PBE+D3(BJ) predicts that Al4Se3S [P3m1] has a volume of 23.7 Å³ per atom.
LDA gives SnGe6C [P3m1] a volume of 21.0 Å³ per atom.
PBE predicts that TiZrSr2O6 [Amm2] (Amm2 symmetry before relaxation) has a volume of 13.6 Å³ per atom.
TPSS gives Si2CGe [Pmn2_1] a volume of 14.9 Å³ per atom.